Calculated properties

La8Ru2In in C2/m by r2SCAN meta-GGA => average volume per atom 31.8 Å3/atom